First-principles data

DFT-LDA run on ScSb3Se4Te2 in Cm (remark: doubtful: it includes the strain energy of another functional's geometry) finished: formation energy from the elements = -0.55 eV/atom
HSE06 hybrid DFT run on Nb2MoReS8 in P3m1 finished: electronic density of states near the Fermi level (within about 0.4 eV) = 0.242 states/eV per atom, spin polarisation near the Fermi level = -16.28 %, maximum local spin moment = 0.589 μB
DFT-LDA run on SrTiNiAs2 in I-4m2 finished: electronic density of states near the Fermi level (within about 0.2 eV) = 0.222 states/eV per atom
EAM (force field) run on Ti4CoCu8Al3 in P4/mmm, +1.6% biaxial strain in (001), no Poisson relaxation (remark: doubtful: it relaxed to a cell whose proportions differ from the given one's by over 8%) finished: strain energy = 4.275 meV per atom, average of the two in-plane principal stresses (tension taken as positive) = 2.952 GPa
HSE06 hybrid DFT run on Mg2Sc2Pd3Pt9 in Fmm2 (remark: doubtful: it includes the strain energy of another functional's geometry) finished: ΔE vs. I4/mmm order = -1.040 meV per atom
GAM run on MgPb5Se2Te4 in P3m1 finished: mean atomic volume = 42.5 A^3/atom
DFT (PBEsol) run on FeAu3C6N6 in P-31m finished: density ρ = 5.325 g/cc, average nearest-neighbor distance = 1.362 Å, cell parameter a = 6.182 Å, lattice parameter c = 7.566 Å, mean bond length between the Au site and its 2 nearest neighbours = 1.951 Å
PET-OMat-S (machine-learned potential) run on Sb3Se4 in P6_3/m (remark: without LO-TO splitting) finished: ω_max(Γ) = 186 1/cm
DFT-LDA run on C2H7N3O2 in P-1, at 4 GPa finished: CBM effective mass = 2.72 m₀
vdW-DF-C09 run on NaNbS2 in P-6m2 finished: formation energy from the elements = -1.56 eV/atom
vdW-DF3-opt2 run on GaGeS3 in P-31m finished: direction-averaged hole mass mh (harmonic mean) = 0.989 m₀
r2SCAN meta-GGA run on Ti5Pt3 in P-4m2 finished: electronic density of states near the Fermi level (within about 0.2 eV) = 0.690 states/eV per atom
r2SCAN meta-GGA run on delta-tungsten carbide, (11-20) plane strained biaxially by -1.5% finished: (11-20) out-of-plane strain = 0.969 %
r2SCAN meta-GGA run on 21H-silicon carbide, (0001) plane strained biaxially by -3% finished: ε(0) = 9.7 [lab value: unstrained SiC (phase not stated): static permittivity 10 (labelled high frequency)]
MN15-L run on ScPd2Sb in P6_3/mmc finished: calculated electronic band gap = 0.00 eV
DFT (PBEsol) run on Ni4SnSi3 in Cmm2 (remark: without LO-TO splitting) finished: ω_max(Γ) = 348 1/cm